Relaxed structures from a DFT study of the reaction AlCl3(g) + H* → AlCl2* + HCl(g) (exchange with a surface group; the molecule's Cl atom bonds to the surface group's H atom, and the rest of the molecule stays on the surface) at a surface N atom on H-covered GaN(000-1)

They can include metastable forms and reference structures, such as a clean host or a free molecule. Learned potentials proposed many of the starting structures, and made any amorphous part.

A slab (AlCl3Ga48H27N51), relaxed in r2SCAN+rVV10 with the first 45 atoms held:
130
Lattice="11.0051 0 0 -5.5026 9.5307 0 0 0 27.5" pbc="T T F"
H 0.884 0.057 6
H 2.359 0.795 6
H 7.762 2.325 6
H 6.386 3.234 6
H 7.861 3.972 6
H 2.26 5.502 6
H 0.884 6.411 6
H 2.359 7.149 6
H -3.243 8.679 6
N 1.834 0 6.337
N 7.337 3.177 6.337
N 1.834 6.354 6.337
H 7.337 0 6.707
H -0.917 1.588 6.707
H 4.586 1.588 6.707
H 1.834 3.177 6.707
H -0.917 4.765 6.707
H 4.585 4.765 6.707
H -3.668 6.354 6.707
H -0.917 7.942 6.707
H 4.585 7.942 6.707
Ga 1.834 0 8.277
Ga 7.337 0 8.277
Ga -0.917 1.588 8.277
Ga 4.586 1.588 8.277
Ga 1.834 3.177 8.277
Ga 7.337 3.177 8.277
Ga -0.917 4.765 8.277
Ga 4.585 4.765 8.277
Ga -3.668 6.354 8.277
Ga 1.834 6.354 8.277
Ga -0.917 7.942 8.277
Ga 4.585 7.942 8.277
N 3.668 0 8.915
N 9.171 0 8.915
N 0.917 1.588 8.915
N 6.42 1.588 8.915
N -1.834 3.177 8.915
N 3.668 3.177 8.915
N 0.917 4.765 8.915
N 6.42 4.765 8.915
N -1.834 6.354 8.915
N 3.668 6.354 8.915
N -4.585 7.942 8.915
N 0.917 7.942 8.915
Ga 9.172 0 10.85
Ga 3.668 3.176 10.85
Ga -1.835 6.355 10.85
Ga 3.666 0 10.86
Ga 0.918 1.586 10.86
Ga 6.422 1.593 10.864
Ga 9.166 3.177 10.864
Ga 0.92 4.77 10.864
Ga 6.422 4.761 10.864
Ga 3.663 6.354 10.864
Ga -4.584 7.944 10.86
Ga 0.92 7.938 10.864
N 1.834 0 11.511
N 7.337 0 11.498
N -0.914 1.588 11.506
N 4.583 1.586 11.506
N 1.833 3.174 11.506
N 7.337 3.177 11.516
N -0.918 4.766 11.498
N 4.585 4.765 11.498
N -3.67 6.357 11.506
N 1.834 6.354 11.516
N -0.919 7.945 11.506
N 4.589 7.943 11.506
Ga 1.834 0 13.447
Ga 7.325 0 13.439
Ga -0.917 1.594 13.447
Ga 4.59 1.585 13.447
Ga 1.829 3.179 13.447
Ga -0.911 4.755 13.439
Ga 4.592 4.776 13.439
Ga 7.332 6.352 13.447
Ga -0.913 7.946 13.447
Ga 4.586 7.937 13.447
Ga 7.337 3.177 13.469
Ga 1.834 6.354 13.469
N 3.659 0 14.114
N 9.167 0 14.093
N 0.922 1.58 14.114
N 6.413 1.579 14.094
N -1.823 3.176 14.093
N 3.67 3.18 14.093
N 0.912 4.755 14.094
N 6.415 4.776 14.093
N -1.832 6.351 14.093
N 3.68 6.355 14.093
N -4.581 7.95 14.114
N 0.911 7.952 14.093
Ga 3.652 0 16.048
Ga 9.155 0 16.015
Ga 0.925 1.574 16.048
Ga 3.677 3.191 16.015
Ga -1.826 6.339 16.015
Ga -4.577 7.957 16.048
Ga 6.458 1.653 16.055
Ga 9.095 3.178 16.055
Ga 6.456 4.7 16.055
Ga 0.954 4.831 16.055
Ga 3.593 6.353 16.055
Ga 0.956 7.877 16.055
N 7.325 0 16.638
N 4.585 1.596 16.622
N 10.082 1.584 16.622
N 1.841 3.18 16.622
N -0.911 4.755 16.638
N 4.592 4.776 16.638
N -3.662 6.351 16.622
N -0.918 7.935 16.622
N 4.579 7.947 16.622
N 7.337 3.177 16.668
N 1.834 6.354 16.668
N 1.834 0 16.784
H -0.908 1.592 17.644
H 4.583 1.579 17.644
H 1.827 3.17 17.644
H 7.329 6.361 17.644
H 4.595 7.939 17.643
H -0.919 7.952 17.643
H 7.337 0 17.658
H -0.918 4.765 17.658
H 4.585 4.765 17.659
Al 1.834 0 18.662
Cl 0.831 1.74 19.458
Cl 6.332 7.792 19.458
Cl -1.66 9.529 19.458

A slab (AlCl3Ga48H27N51), relaxed in r2SCAN+rVV10 with the first 45 atoms held:
130
Lattice="11.0051 0 0 -5.5026 9.5307 0 0 0 27.5" pbc="T T F"
H 0.884 0.057 6
H 2.359 0.795 6
H 7.762 2.325 6
H 6.386 3.234 6
H 7.861 3.972 6
H 2.26 5.502 6
H 0.884 6.411 6
H 2.359 7.149 6
H -3.243 8.679 6
N 1.834 0 6.337
N 7.337 3.177 6.337
N 1.834 6.354 6.337
H 7.337 0 6.707
H -0.917 1.588 6.707
H 4.586 1.588 6.707
H 1.834 3.177 6.707
H -0.917 4.765 6.707
H 4.585 4.765 6.707
H -3.668 6.354 6.707
H -0.917 7.942 6.707
H 4.585 7.942 6.707
Ga 1.834 0 8.277
Ga 7.337 0 8.277
Ga -0.917 1.588 8.277
Ga 4.586 1.588 8.277
Ga 1.834 3.177 8.277
Ga 7.337 3.177 8.277
Ga -0.917 4.765 8.277
Ga 4.585 4.765 8.277
Ga -3.668 6.354 8.277
Ga 1.834 6.354 8.277
Ga -0.917 7.942 8.277
Ga 4.585 7.942 8.277
N 3.668 0 8.915
N 9.171 0 8.915
N 0.917 1.588 8.915
N 6.42 1.588 8.915
N -1.834 3.177 8.915
N 3.668 3.177 8.915
N 0.917 4.765 8.915
N 6.42 4.765 8.915
N -1.834 6.354 8.915
N 3.668 6.354 8.915
N -4.585 7.942 8.915
N 0.917 7.942 8.915
Ga 9.172 0 10.85
Ga 3.668 3.176 10.85
Ga -1.835 6.355 10.85
Ga 3.667 0 10.86
Ga 0.918 1.587 10.86
Ga 6.423 1.593 10.864
Ga 9.165 3.177 10.864
Ga 0.92 4.77 10.864
Ga 6.422 4.76 10.864
Ga 3.663 6.353 10.864
Ga -4.585 7.944 10.86
Ga 0.92 7.938 10.864
N 1.834 0 11.51
N 7.338 0 11.499
N -0.914 1.589 11.505
N 4.584 1.585 11.505
N 1.832 3.174 11.506
N 7.337 3.177 11.517
N -0.918 4.766 11.499
N 4.585 4.764 11.499
N -3.67 6.357 11.505
N 1.834 6.354 11.517
N -0.919 7.945 11.505
N 4.589 7.942 11.505
Ga 1.834 0 13.444
Ga 7.326 0 13.44
Ga -0.917 1.595 13.446
Ga 4.592 1.585 13.446
Ga 1.828 3.181 13.446
Ga -0.912 4.756 13.44
Ga 4.591 4.775 13.44
Ga 7.331 6.35 13.446
Ga -0.911 7.945 13.446
Ga 4.585 7.935 13.446
Ga 7.337 3.177 13.471
Ga 1.834 6.354 13.472
N 3.659 0 14.112
N 9.17 0 14.09
N 0.922 1.58 14.112
N 6.414 1.578 14.096
N -1.822 3.177 14.096
N 3.669 3.178 14.09
N 0.911 4.755 14.096
N 6.414 4.775 14.096
N -1.834 6.353 14.09
N 3.68 6.353 14.096
N -4.581 7.951 14.112
N 0.911 7.953 14.096
Ga 3.65 0 16.042
Ga 9.166 0 16.012
Ga 0.926 1.573 16.042
Ga 3.671 3.181 16.012
Ga -1.832 6.35 16.012
Ga -4.576 7.958 16.042
Ga 6.463 1.65 16.059
Ga 9.096 3.183 16.059
Ga 6.451 4.697 16.059
Ga 0.949 4.834 16.059
Ga 3.593 6.347 16.059
Ga 0.961 7.88 16.059
N 7.338 0 16.639
N -0.919 1.593 16.622
N 4.59 1.587 16.622
N 1.831 3.18 16.622
N -0.918 4.766 16.639
N 4.585 4.765 16.639
N 7.333 6.35 16.622
N -0.912 7.943 16.621
N 4.584 7.937 16.621
N 7.337 3.177 16.67
N 1.834 6.354 16.67
N 1.834 0 16.785
H 10.077 1.549 17.643
H 4.556 1.617 17.643
H 1.874 3.166 17.643
H -3.629 6.365 17.642
H -0.946 7.913 17.642
H 4.575 7.982 17.642
H 7.363 0 17.66
H 4.572 4.742 17.66
H -0.931 4.788 17.66
Al 1.834 0 18.663
Cl 2.838 1.74 19.454
Cl -2.663 7.791 19.454
Cl 5.327 9.529 19.454

A slab (AlCl2Ga48H26N51), relaxed in r2SCAN+rVV10 with the first 45 atoms held:
128
Lattice="11.0051 0 0 -5.5026 9.5307 0 0 0 27.5" pbc="T T F"
H 0.884 0.057 6
H 2.359 0.795 6
H 7.762 2.325 6
H 6.386 3.234 6
H 7.861 3.972 6
H 2.26 5.502 6
H 0.884 6.411 6
H 2.359 7.149 6
H -3.243 8.679 6
N 1.834 0 6.337
N 7.337 3.177 6.337
N 1.834 6.354 6.337
H 7.337 0 6.707
H -0.917 1.588 6.707
H 4.586 1.588 6.707
H 1.834 3.177 6.707
H -0.917 4.765 6.707
H 4.585 4.765 6.707
H -3.668 6.354 6.707
H -0.917 7.942 6.707
H 4.585 7.942 6.707
Ga 1.834 0 8.277
Ga 7.337 0 8.277
Ga -0.917 1.588 8.277
Ga 4.586 1.588 8.277
Ga 1.834 3.177 8.277
Ga 7.337 3.177 8.277
Ga -0.917 4.765 8.277
Ga 4.585 4.765 8.277
Ga -3.668 6.354 8.277
Ga 1.834 6.354 8.277
Ga -0.917 7.942 8.277
Ga 4.585 7.942 8.277
N 3.668 0 8.915
N 9.171 0 8.915
N 0.917 1.588 8.915
N 6.42 1.588 8.915
N -1.834 3.177 8.915
N 3.668 3.177 8.915
N 0.917 4.765 8.915
N 6.42 4.765 8.915
N -1.834 6.354 8.915
N 3.668 6.354 8.915
N -4.585 7.942 8.915
N 0.917 7.942 8.915
Ga 3.673 3.174 10.847
Ga -1.837 6.364 10.845
Ga 3.661 0.001 10.873
Ga 9.17 0 10.857
Ga 0.92 1.577 10.861
Ga 6.42 1.585 10.868
Ga 9.163 3.165 10.86
Ga 0.918 4.766 10.859
Ga 6.422 4.761 10.864
Ga 3.671 6.356 10.858
Ga 0.919 7.946 10.856
Ga -4.583 7.956 10.868
N 1.834 0.005 11.544
N -0.91 1.584 11.514
N 4.585 1.587 11.511
N 1.836 3.171 11.485
N 7.333 3.17 11.508
N -0.928 4.765 11.469
N 4.583 4.766 11.504
N -3.672 6.36 11.493
N 1.837 6.361 11.492
N -0.908 7.946 11.515
N 4.585 7.943 11.512
N 1.834 9.524 11.527
Ga 1.839 3.149 13.416
Ga -0.957 4.759 13.392
Ga 4.591 4.764 13.445
Ga 1.843 6.372 13.419
Ga 7.318 6.369 13.431
Ga 1.832 0.02 13.515
Ga -0.89 1.597 13.465
Ga 4.588 1.576 13.457
Ga 7.331 3.161 13.458
Ga 4.593 7.945 13.453
Ga -0.902 7.953 13.461
Ga 1.829 9.519 13.478
N 0.903 4.767 13.958
N 9.177 0.005 14.121
N 6.411 1.568 14.11
N -1.831 3.172 14.07
N 3.663 3.175 14.099
N 6.425 4.773 14.067
N -1.842 6.362 14.067
N 3.662 6.356 14.099
N 6.41 7.943 14.115
N -1.817 9.525 14.123
N 0.924 1.625 14.174
N 0.931 7.915 14.173
Ga 0.861 4.742 15.821
Ga 9.188 0.017 16.044
Ga 3.631 3.189 16.037
Ga 9.081 3.162 16.027
Ga 6.48 4.696 16.019
Ga 3.644 6.333 16.031
Ga -1.86 6.362 15.984
Ga 3.602 0.002 16.087
Ga 6.438 1.638 16.071
Ga 0.96 7.829 16.141
Ga -4.553 8.033 16.078
Ga 1.001 1.633 16.209
N -0.945 4.763 16.511
N 4.63 4.765 16.571
N 7.325 6.365 16.624
N 1.838 0.027 16.7
N -0.91 1.612 16.672
N 4.571 1.598 16.653
N 7.333 3.163 16.661
N -0.911 7.919 16.666
N 4.568 7.931 16.654
N 1.836 9.497 16.672
N 1.841 3.355 16.792
N 1.84 6.183 16.768
H -0.865 4.765 17.531
H 4.664 4.754 17.593
H -3.649 6.333 17.644
H 7.365 0.011 17.692
H 4.55 1.636 17.673
H 10.03 1.644 17.69
H -0.971 7.873 17.684
H 4.562 7.921 17.675
Al 1.911 4.778 18.124
Cl 0.212 4.814 19.462
Cl 3.562 4.837 19.508

A slab (AlCl3Ga48H27N51), relaxed in r2SCAN+rVV10 with the first 45 atoms held:
130
Lattice="11.0051 0 0 -5.5026 9.5307 0 0 0 27.5" pbc="T T F"
H 0.884 0.057 6
H 2.359 0.795 6
H 7.762 2.325 6
H 6.386 3.234 6
H 7.861 3.972 6
H 2.26 5.502 6
H 0.884 6.411 6
H 2.359 7.149 6
H -3.243 8.679 6
N 1.834 0 6.337
N 7.337 3.177 6.337
N 1.834 6.354 6.337
H 7.337 0 6.707
H -0.917 1.588 6.707
H 4.586 1.588 6.707
H 1.834 3.177 6.707
H -0.917 4.765 6.707
H 4.585 4.765 6.707
H -3.668 6.354 6.707
H -0.917 7.942 6.707
H 4.585 7.942 6.707
Ga 1.834 0 8.277
Ga 7.337 0 8.277
Ga -0.917 1.588 8.277
Ga 4.586 1.588 8.277
Ga 1.834 3.177 8.277
Ga 7.337 3.177 8.277
Ga -0.917 4.765 8.277
Ga 4.585 4.765 8.277
Ga -3.668 6.354 8.277
Ga 1.834 6.354 8.277
Ga -0.917 7.942 8.277
Ga 4.585 7.942 8.277
N 3.668 0 8.915
N 9.171 0 8.915
N 0.917 1.588 8.915
N 6.42 1.588 8.915
N -1.834 3.177 8.915
N 3.668 3.177 8.915
N 0.917 4.765 8.915
N 6.42 4.765 8.915
N -1.834 6.354 8.915
N 3.668 6.354 8.915
N -4.585 7.942 8.915
N 0.917 7.942 8.915
Ga 9.17 -0.001 10.85
Ga 3.668 3.178 10.85
Ga -1.833 6.354 10.85
Ga 3.663 0 10.864
Ga 0.92 1.584 10.864
Ga 6.422 1.593 10.864
Ga 9.166 3.177 10.864
Ga 0.918 4.767 10.86
Ga 6.422 4.761 10.864
Ga 3.666 6.354 10.86
Ga -4.583 7.947 10.864
Ga 0.918 7.94 10.86
N 1.834 0 11.516
N -0.917 1.588 11.498
N 4.585 1.589 11.498
N 1.833 3.18 11.506
N 7.337 3.177 11.516
N -0.914 4.766 11.506
N 4.583 4.768 11.506
N -3.668 6.354 11.498
N 1.834 6.354 11.511
N -0.914 7.942 11.506
N 4.583 7.939 11.506
N 1.833 9.528 11.506
Ga 7.332 0.002 13.447
Ga -0.911 1.599 13.439
Ga 4.591 1.578 13.439
Ga 1.829 3.175 13.447
Ga -0.917 4.76 13.447
Ga 4.59 4.769 13.447
Ga 1.834 6.354 13.447
Ga 7.325 6.354 13.439
Ga -0.916 7.948 13.447
Ga 4.59 7.939 13.447
Ga 1.834 0 13.469
Ga 7.337 3.177 13.469
N 3.68 -0.001 14.094
N 9.173 0.003 14.093
N 0.912 1.599 14.094
N 6.415 1.578 14.094
N -1.823 3.178 14.093
N 3.67 3.174 14.093
N 0.922 4.773 14.114
N 6.413 4.775 14.093
N -1.838 6.354 14.093
N 3.659 6.354 14.114
N 0.922 7.934 14.114
N 6.413 7.933 14.093
Ga 9.179 0.014 16.015
Ga 3.677 3.163 16.015
Ga 0.925 4.78 16.047
Ga -1.851 6.354 16.015
Ga 3.652 6.354 16.048
Ga 0.925 7.928 16.048
Ga 3.593 0.001 16.055
Ga 0.954 1.523 16.055
Ga 6.456 1.654 16.055
Ga 9.096 3.176 16.055
Ga 6.458 4.701 16.055
Ga -4.547 8.007 16.055
N 7.344 0.003 16.622
N -0.911 1.599 16.638
N 4.592 1.578 16.638
N 1.841 3.174 16.622
N -0.923 4.77 16.622
N 4.585 4.758 16.622
N 7.325 6.354 16.638
N -0.923 7.938 16.622
N 4.585 7.95 16.622
N 1.834 0 16.668
N 7.337 3.177 16.668
N 1.834 6.354 16.784
H 1.827 3.184 17.644
H -0.908 4.762 17.644
H 4.583 4.775 17.644
H -0.907 7.945 17.643
H 4.583 7.932 17.644
H 1.827 9.523 17.644
H -0.918 1.588 17.659
H 4.585 1.589 17.659
H -3.668 6.354 17.659
Al 1.834 6.354 18.662
Cl 0.83 4.614 19.458
Cl 3.842 6.355 19.458
Cl 0.829 8.092 19.458

A slab (AlCl3Ga48H27N51), relaxed in r2SCAN+rVV10 with the first 45 atoms held:
130
Lattice="11.0051 0 0 -5.5026 9.5307 0 0 0 27.5" pbc="T T F"
H 0.884 0.057 6
H 2.359 0.795 6
H 7.762 2.325 6
H 6.386 3.234 6
H 7.861 3.972 6
H 2.26 5.502 6
H 0.884 6.411 6
H 2.359 7.149 6
H -3.243 8.679 6
N 1.834 0 6.337
N 7.337 3.177 6.337
N 1.834 6.354 6.337
H 7.337 0 6.707
H -0.917 1.588 6.707
H 4.586 1.588 6.707
H 1.834 3.177 6.707
H -0.917 4.765 6.707
H 4.585 4.765 6.707
H -3.668 6.354 6.707
H -0.917 7.942 6.707
H 4.585 7.942 6.707
Ga 1.834 0 8.277
Ga 7.337 0 8.277
Ga -0.917 1.588 8.277
Ga 4.586 1.588 8.277
Ga 1.834 3.177 8.277
Ga 7.337 3.177 8.277
Ga -0.917 4.765 8.277
Ga 4.585 4.765 8.277
Ga -3.668 6.354 8.277
Ga 1.834 6.354 8.277
Ga -0.917 7.942 8.277
Ga 4.585 7.942 8.277
N 3.668 0 8.915
N 9.171 0 8.915
N 0.917 1.588 8.915
N 6.42 1.588 8.915
N -1.834 3.177 8.915
N 3.668 3.177 8.915
N 0.917 4.765 8.915
N 6.42 4.765 8.915
N -1.834 6.354 8.915
N 3.668 6.354 8.915
N -4.585 7.942 8.915
N 0.917 7.942 8.915
Ga 3.668 3.178 10.85
Ga -1.833 6.354 10.85
Ga 3.668 9.53 10.85
Ga 3.663 0 10.864
Ga 0.92 1.584 10.864
Ga 6.422 1.593 10.864
Ga 9.165 3.176 10.864
Ga 0.918 4.767 10.86
Ga 6.423 4.761 10.864
Ga 3.667 6.354 10.86
Ga -4.582 7.947 10.864
Ga 0.918 7.941 10.86
N 1.834 0 11.517
N -0.918 1.587 11.499
N 4.585 1.589 11.499
N 1.832 3.18 11.506
N 7.337 3.177 11.517
N -0.914 4.765 11.505
N 4.584 4.768 11.505
N -3.667 6.354 11.499
N 1.834 6.354 11.509
N -0.914 7.942 11.505
N 4.584 7.939 11.506
N 1.832 9.528 11.505
Ga 7.331 0.004 13.446
Ga -0.912 1.598 13.44
Ga 4.591 1.579 13.44
Ga 1.828 3.173 13.446
Ga -0.917 4.759 13.446
Ga 4.592 4.768 13.446
Ga 1.834 6.354 13.444
Ga 7.326 6.354 13.44
Ga -0.917 7.949 13.446
Ga 4.592 7.939 13.446
Ga 1.834 0 13.471
Ga 7.337 3.177 13.471
N 3.68 0 14.096
N 9.172 0.001 14.09
N 0.911 1.598 14.096
N 6.413 1.578 14.096
N -1.822 3.177 14.096
N 3.669 3.176 14.09
N 0.922 4.774 14.112
N 6.414 4.776 14.096
N -1.836 6.354 14.09
N 3.659 6.354 14.112
N 0.922 7.934 14.112
N 6.414 7.932 14.096
Ga 9.173 0.004 16.013
Ga 3.671 3.173 16.012
Ga 0.926 4.781 16.042
Ga -1.839 6.354 16.012
Ga 3.65 6.354 16.042
Ga 0.926 7.926 16.042
Ga 3.593 0.007 16.059
Ga 0.949 1.52 16.06
Ga 6.452 1.657 16.059
Ga 9.096 3.17 16.059
Ga 6.463 4.704 16.059
Ga -4.542 8.004 16.059
N 7.333 0.004 16.622
N -0.918 1.588 16.64
N 4.585 1.589 16.639
N 1.831 3.173 16.622
N -0.919 4.761 16.622
N 4.59 4.766 16.622
N -3.668 6.354 16.64
N -0.919 7.947 16.621
N 4.59 7.941 16.622
N 1.834 0 16.67
N 7.337 3.177 16.671
N 1.834 6.354 16.785
H 1.874 3.188 17.642
H 4.557 4.736 17.643
H -0.928 4.805 17.643
H -0.927 7.902 17.642
H 4.556 7.971 17.642
H 1.874 9.52 17.643
H 4.572 1.612 17.66
H 10.074 1.566 17.66
H -3.642 6.354 17.66
Al 1.834 6.354 18.663
Cl 2.837 4.612 19.454
Cl -0.175 6.356 19.454
Cl 2.841 8.093 19.454

A slab (AlCl3Ga48H27N51), relaxed in r2SCAN+rVV10 with the first 45 atoms held:
130
Lattice="11.0051 0 0 -5.5026 9.5307 0 0 0 27.5" pbc="T T F"
H 0.884 0.057 6
H 2.359 0.795 6
H 7.762 2.325 6
H 6.386 3.234 6
H 7.861 3.972 6
H 2.26 5.502 6
H 0.884 6.411 6
H 2.359 7.149 6
H -3.243 8.679 6
N 1.834 0 6.337
N 7.337 3.177 6.337
N 1.834 6.354 6.337
H 7.337 0 6.707
H -0.917 1.588 6.707
H 4.586 1.588 6.707
H 1.834 3.177 6.707
H -0.917 4.765 6.707
H 4.585 4.765 6.707
H -3.668 6.354 6.707
H -0.917 7.942 6.707
H 4.585 7.942 6.707
Ga 1.834 0 8.277
Ga 7.337 0 8.277
Ga -0.917 1.588 8.277
Ga 4.586 1.588 8.277
Ga 1.834 3.177 8.277
Ga 7.337 3.177 8.277
Ga -0.917 4.765 8.277
Ga 4.585 4.765 8.277
Ga -3.668 6.354 8.277
Ga 1.834 6.354 8.277
Ga -0.917 7.942 8.277
Ga 4.585 7.942 8.277
N 3.668 0 8.915
N 9.171 0 8.915
N 0.917 1.588 8.915
N 6.42 1.588 8.915
N -1.834 3.177 8.915
N 3.668 3.177 8.915
N 0.917 4.765 8.915
N 6.42 4.765 8.915
N -1.834 6.354 8.915
N 3.668 6.354 8.915
N -4.585 7.942 8.915
N 0.917 7.942 8.915
Ga 3.668 3.178 10.85
Ga -1.833 6.354 10.85
Ga 3.668 9.53 10.85
Ga 3.663 0 10.864
Ga 0.919 1.584 10.864
Ga 6.422 1.593 10.864
Ga 9.165 3.176 10.864
Ga 0.918 4.767 10.86
Ga 6.423 4.761 10.864
Ga 3.666 6.354 10.86
Ga -4.582 7.947 10.864
Ga 0.918 7.941 10.86
N 1.834 0 11.517
N 4.585 1.589 11.499
N 10.087 1.587 11.499
N 1.832 3.18 11.506
N 7.337 3.177 11.517
N -0.914 4.765 11.506
N 4.584 4.768 11.506
N -3.667 6.354 11.499
N 1.834 6.354 11.51
N -0.914 7.942 11.506
N 4.584 7.939 11.506
N 1.832 9.528 11.506
Ga 7.331 0.004 13.446
Ga -0.912 1.598 13.44
Ga 4.591 1.579 13.44
Ga 1.828 3.173 13.446
Ga -0.917 4.758 13.446
Ga 4.592 4.768 13.446
Ga 1.834 6.354 13.444
Ga 7.326 6.354 13.44
Ga -0.917 7.949 13.446
Ga 4.592 7.939 13.446
Ga 1.834 0 13.472
Ga 7.337 3.177 13.471
N 3.68 0 14.096
N 9.172 0.001 14.091
N 0.911 1.599 14.096
N 6.413 1.578 14.096
N -1.823 3.177 14.096
N 3.669 3.176 14.091
N 0.922 4.774 14.112
N 6.414 4.776 14.096
N -1.835 6.354 14.091
N 3.659 6.354 14.112
N 0.922 7.934 14.112
N 6.414 7.932 14.096
Ga 9.173 0.004 16.013
Ga 3.671 3.173 16.013
Ga 0.926 4.781 16.042
Ga -1.839 6.354 16.013
Ga 3.65 6.354 16.043
Ga 0.926 7.926 16.042
Ga 3.593 0.007 16.059
Ga 0.949 1.52 16.06
Ga 6.451 1.657 16.06
Ga 9.096 3.17 16.059
Ga 6.463 4.704 16.059
Ga -4.542 8.004 16.06
N 7.333 0.004 16.622
N -0.918 1.588 16.64
N 4.585 1.589 16.64
N 1.831 3.173 16.623
N -0.919 4.76 16.622
N 4.59 4.767 16.622
N -3.667 6.354 16.64
N -0.918 7.947 16.623
N 4.59 7.941 16.623
N 1.834 0 16.671
N 7.337 3.177 16.671
N 1.834 6.354 16.785
H 1.874 3.187 17.644
H 4.556 4.737 17.643
H -0.927 4.805 17.642
H -0.928 7.903 17.643
H 4.556 7.971 17.644
H 1.874 9.519 17.643
H 4.572 1.611 17.66
H 10.074 1.566 17.66
H -3.642 6.354 17.661
Al 1.834 6.354 18.663
Cl 2.842 4.616 19.455
Cl -0.175 6.349 19.455
Cl 2.835 8.095 19.455
